{"compound": "bct Sn", "space_group": "I4/mmm", "method": "r2SCAN+rVV10", "quadrupole splitting of ¹¹⁹Sn [mm/s]": 0.22}